Simulation summary

When SiGe3 in P3m1 is calculated with HSE06 (remark: doubtful: it includes the strain energy of another functional's geometry), the alloy formation energy referenced to the P63/mmc phases of silicon and germanium is 13.58 meV atom⁻¹.